Computed values

Within HSE06, Ga1 Ge1 H1 Sr1 (#156) is found to have a calculated minimum direct energy gap of 1.38 eV.
Within HSE06, Al1 Ba1 H1 Si1 (#156) is found to have a calculated minimum direct energy gap of 1.64 eV.
Within HSE06, gallium mononitride is found to have a calculated minimum direct energy gap of 3.16 eV and a calculated E_g (with SOC) of 3.16 eV. In the lab, it shows a band gap of 3.4 eV (bulk) and a band gap of 3.42 eV (direct).